First-principles data

We ran DD-PBE0 on HSE06 geometries on Bi incorporated on the Ga sublattice (Bi_{Ga}) in beta-gallium oxide [C2/m] (charge +1, spin 1/2, on the Ga site with 6 O at a mean 2.00 Å, about Cs symmetry, nucleus: O with 3 Ga at 1.89 to 2.12 Å and 1 Bi at 2.25 Å, 2.25 Å from the atom with the most spin, mean of 2 alike) and found that its ¹⁷O hyperfine coupling (A_xx + A_yy + A_zz)/3 is -48.1 MHz, its anisotropic ¹⁷O hyperfine coupling constant b (A∥ = a + 2b) is -15.8 MHz, its electric quadrupole interaction constant eQV_zz/h of O-17 is -2.05 MHz and its spin-up minus spin-down electron count in the atom's Voronoi cell is 0.091 electrons.
We ran PBEsol on HSE06 geometries on N on O's site next to Sn on Hf's site in monoclinic HfO2 [P21/c] (charge 0, spin 1/2, on the O site with 3 Hf at a mean 2.08 Å, about C1 symmetry, nucleus: O with 4 Hf at 2.13 to 2.25 Å, 2.98 Å from the atom with the most spin) (remark: this charge is never the stable one) and found that its ¹⁷O hyperfine coupling (A_xx + A_yy + A_zz)/3 is -3.74 MHz, its anisotropic ¹⁷O hyperfine coupling constant b (A∥ = a + 2b) is -2.56 MHz, its electric quadrupole interaction constant eQV_zz/h of O-17 is -0.71 MHz and its spin-up minus spin-down electron count in the atom's Voronoi cell is 0.016 electrons.
We ran hybrid DFT (HSE06) on a vacant Si site (Va_{Si}) in zircon-type hafnium silicate (charge +2, spin 2, about Cs symmetry, nucleus: O with 2 Hf at 2.08 to 2.13 Å and 1 O at 2.20 Å, with the most spin) (remark: a lower, rearranged state exists; the state is in doubt) and found that its ¹⁷O hyperfine coupling (A_xx + A_yy + A_zz)/3 is -13.5 MHz, its anisotropic ¹⁷O hyperfine coupling constant b (A∥ = a + 2b) is -32.2 MHz, its electric quadrupole interaction constant eQV_zz/h of O-17 is -15.0 MHz, its quadrupolar asymmetry parameter η_Q is 0.33, its spin-up minus spin-down electron count in the atom's Voronoi cell is 0.868 electrons and its s-orbital spin population in the atom's PAW sphere is 0.013 electrons.
When C on O's site next to Sc on Zr's site in monoclinic ZrO2 [P21/c] (charge 0, spin 1/2, on the O site with 3 Zr at a mean 2.09 Å, about C1 symmetry, nucleus: O with 1 C at 1.41 Å, 1 Sc at 2.12 Å and 2 Zr at 2.14 to 2.76 Å, 1.41 Å from the atom with the most spin) is calculated with DD-PBE0 on HSE06 geometries (remark: this charge is never the stable one), the ¹⁷O hyperfine coupling (A_xx + A_yy + A_zz)/3 is -7.25 MHz, the anisotropic ¹⁷O hyperfine coupling constant b (A∥ = a + 2b) is -15.1 MHz, the electric quadrupole interaction constant eQV_zz/h of O-17 is -7.69 MHz and the spin-up minus spin-down electron count in the atom's Voronoi cell is 0.091 electrons.
We ran r2SCAN on HSE06 geometries on Al incorporated on the Y sublattice (Al_{Y}) in cubic yttrium oxide (charge -1, spin 1/2, on the Y site with 6 O at a mean 2.28 Å, about C1 symmetry, nucleus: O with 4 Y at 2.22 to 2.31 Å, 4.2 Å from the atom with the most spin) (remark: in a test radical the isotropic part was over 25% off the all-electron value) and found that its ¹⁷O hyperfine coupling (A_xx + A_yy + A_zz)/3 is -19.7 MHz and its anisotropic ¹⁷O hyperfine coupling constant b (A∥ = a + 2b) is -3.85 MHz.
When the Sr-W pair (Sr_{Hf}–W_{Hf}) in HZO [Pc] (polar orthorhombic phase, Hf and Zr in alternate (001) planes, charge +1, spin 1/2, about C1 symmetry, nucleus: O with 2 Hf at 2.02 to 2.15 Å and 1 Zr at 2.16 Å, 4.56 Å from the atom with the most spin) is calculated with DD-PBE0 on HSE06 geometries (remark: this charge is never the stable one), the ¹⁷O hyperfine coupling (A_xx + A_yy + A_zz)/3 is -2.95 MHz, the anisotropic ¹⁷O hyperfine coupling constant b (A∥ = a + 2b) is -3.32 MHz, the electric quadrupole interaction constant eQV_zz/h of O-17 is 1.51 MHz and the spin-up minus spin-down electron count in the atom's Voronoi cell is 0.018 electrons.
When Ir incorporated on the In sublattice (Ir_{In}) in bixbyite indium oxide [Ia-3] (charge +1, spin 1/2, on the In site with 6 O at a mean 2.18 Å, about Ci symmetry, nucleus: O with 1 Ir at 2.00 Å and 3 In at 2.22 to 2.29 Å, 2.0 Å from the atom with the most spin, mean of 2 alike) is calculated with PBEsol on HSE06 geometries, the ¹⁷O hyperfine coupling (A_xx + A_yy + A_zz)/3 is -3.12 MHz, the anisotropic ¹⁷O hyperfine coupling constant b (A∥ = a + 2b) is -11.2 MHz, the electric quadrupole interaction constant eQV_zz/h of O-17 is -3.65 MHz and the spin-up minus spin-down electron count in the atom's Voronoi cell is 0.074 electrons.
We ran hybrid DFT (HSE06) on the F-Zn pair (F_{O}–Zn_{Al}) in sapphire (alumina) (charge -1, spin 1/2, about C1 symmetry, nucleus: O with 3 Al at 1.81 to 1.90 Å and 1 Zn at 1.93 Å, 1.93 Å from the atom with the most spin) (remark: this charge is never the stable one) and found that its ¹⁷O hyperfine coupling (A_xx + A_yy + A_zz)/3 is -68.4 MHz, its anisotropic ¹⁷O hyperfine coupling constant b (A∥ = a + 2b) is -6.35 MHz, its electric quadrupole interaction constant eQV_zz/h of O-17 is 1.91 MHz, its quadrupolar asymmetry parameter η_Q is 0.65, its spin-up minus spin-down electron count in the atom's Voronoi cell is 0.045 electrons and its s-orbital spin population in the atom's PAW sphere is 0.007 electrons.
We ran r2SCAN on HSE06 geometries on the F-Mg pair (F_{O}–Mg_{Ti}) in rutile (titanium dioxide) (charge 0, spin 1/2, about C1 symmetry, nucleus: O with 1 Mg at 2.06 Å and 2 Ti at 2.06 to 2.11 Å, with the most spin) (remark: this charge is never the stable one; in a test radical the isotropic part was over 25% off the all-electron value) and found that its ¹⁷O hyperfine coupling (A_xx + A_yy + A_zz)/3 is -95.2 MHz and its anisotropic ¹⁷O hyperfine coupling constant b (A∥ = a + 2b) is -119 MHz.
We ran hybrid DFT (HSE06) on Ru on Zn's site in wurtzite ZnO [P63mc] (charge 0, spin 2, about Cs symmetry, nucleus: O with 4 Zn at 1.98 to 1.99 Å, 3.11 Å from the atom with the most spin) and found that its ¹⁷O hyperfine coupling (A_xx + A_yy + A_zz)/3 is -4.49 MHz, its anisotropic ¹⁷O hyperfine coupling constant b (A∥ = a + 2b) is -0.82 MHz, its electric quadrupole interaction constant eQV_zz/h of O-17 is -0.21 MHz, its quadrupolar asymmetry parameter η_Q is 0.79, its spin-up minus spin-down electron count in the atom's Voronoi cell is 0.021 electrons and its s-orbital spin population in the atom's PAW sphere is 0.002 electrons.
When Tc on Ge's site in rutile GeO2 [P42/mnm] (charge +1, spin 1, about C2h symmetry, nucleus: O with 2 Ge at 1.88 to 1.92 Å and 1 Tc at 1.94 Å, 1.94 Å from the atom with the most spin, mean of 2 alike) is calculated with DD-PBE0 on HSE06 geometries (remark: the ground state is unsure), the ¹⁷O hyperfine coupling (A_xx + A_yy + A_zz)/3 is -2.13 MHz, the anisotropic ¹⁷O hyperfine coupling constant b (A∥ = a + 2b) is -5.62 MHz, the electric quadrupole interaction constant eQV_zz/h of O-17 is 6.22 MHz and the spin-up minus spin-down electron count in the atom's Voronoi cell is 0.098 electrons.
We ran r2SCAN on HSE06 geometries on the Zr-H pair (Zr_{La}–Hᵢ) in hexagonal lanthanum oxide [P-3m1] (charge +1, spin 1/2, about C1 symmetry, nucleus: O with 1 Zr at 2.17 Å and 3 La at 2.48 to 2.57 Å, 2.52 Å from the atom with the most spin) (remark: this charge is never the stable one; in a test radical the isotropic part was over 25% off the all-electron value) and found that its ¹⁷O hyperfine coupling (A_xx + A_yy + A_zz)/3 is -13.1 MHz and its anisotropic ¹⁷O hyperfine coupling constant b (A∥ = a + 2b) is -4.42 MHz.
When the S-H pair (S_{O}–Hᵢ) in quartz (silica) [P3₂21] (charge 0, spin 1/2, about C1 symmetry, nucleus: O with 2 Si at 1.60 to 1.61 Å, 2.4 Å from the atom with the most spin) is calculated with hybrid DFT (HSE06) (remark: this charge is never the stable one), the ¹⁷O hyperfine coupling (A_xx + A_yy + A_zz)/3 is -27.2 MHz, the anisotropic ¹⁷O hyperfine coupling constant b (A∥ = a + 2b) is -3.66 MHz, the electric quadrupole interaction constant eQV_zz/h of O-17 is -5.61 MHz, the quadrupolar asymmetry parameter η_Q is 0.12, the spin-up minus spin-down electron count in the atom's Voronoi cell is 0.022 electrons and the s-orbital spin population in the atom's PAW sphere is 0.003 electrons.
We ran DD-PBE0 on HSE06 geometries on Ta on Sn's site next to a vacancy of Sn in rutile SnO2 [P42/mnm] (charge -2, spin 1/2, about C1 symmetry, nucleus: O with 3 Sn at 2.07 to 2.08 Å, 2.63 Å from the atom with the most spin) and found that its ¹⁷O hyperfine coupling (A_xx + A_yy + A_zz)/3 is -12.4 MHz, its anisotropic ¹⁷O hyperfine coupling constant b (A∥ = a + 2b) is -11.3 MHz, its electric quadrupole interaction constant eQV_zz/h of O-17 is 5.86 MHz and its spin-up minus spin-down electron count in the atom's Voronoi cell is 0.060 electrons.
When B on Ga's site next to O on As's site in zinc-blende GaAs [F-43m] (charge 0, spin 1/2, about C3v symmetry, nucleus: O with 3 Ga at 1.99 Å, part of the defect, 3.58 Å from the atom with the most spin) is calculated with hybrid DFT (HSE06) (remark: this charge is never the stable one), the ¹⁷O hyperfine coupling (A_xx + A_yy + A_zz)/3 is -36.1 MHz, the anisotropic ¹⁷O hyperfine coupling constant b (A∥ = a + 2b) is -1.22 MHz, the electric quadrupole interaction constant eQV_zz/h of O-17 is 7.66 MHz, the quadrupolar asymmetry parameter η_Q is 0.00, the spin-up minus spin-down electron count in the atom's Voronoi cell is 0.028 electrons and the s-orbital spin population in the atom's PAW sphere is 0.004 electrons.